DFT results

[r²SCAN] low-density amorphous InGaZnO4 (4.75 g/cm³), O atom (bonded to 1 Ga and 2 Zn; 3.45 Å from the defect) at an O vacancy holding two H (charge +2; as one H on metal and a hydroxyl; the missing O was bonded to 2 In and 1 Ga; nearest metals Ga at 1.7 Å, In at 2.0 Å, In at 2.3 Å, In at 3.6 Å and Zn at 4.6 Å) (remark: not checked against measurements; a learned potential made the glass; without the cell's charged background, about 0.2 eV higher per unit of positive charge; with the core hole its sign may differ): O 1s binding energy shift in the initial-state approximation, relative to the O mean in the pristine film = 0.15 eV, initial-state O 1s core-level binding energy shift relative to the same atom in the defect-free structure = 0.14 eV